| Crystal | Symmetry | Functional | Result |
|---|---|---|---|
| CsLiON3H | Pnma | a learned potential, harmonic, on a structure that the potential relaxed and DFT didn't | frequency of the softest zone-centre optic mode with a machine-learning interatomic potential (negative when imaginary) -25 cm⁻¹; ML-potential frequency of the top Gamma-point phonon excluding the LO shift 3840 cm⁻¹; MLIP-predicted frequency of the softest cell-doubling mode (negative for an unstable mode) -22 cm⁻¹; wavenumber of the largest imaginary mode from a machine-learned force field (written as negative, 0 if absent) -25 cm⁻¹; upper limit of the phonon spectrum predicted by an ML potential 3840 cm⁻¹ |
| Br1 C1 La1 | C2/m, monoclinic | DFT (PBEsol) | magnetic moment per atom 0.00 μB/atom |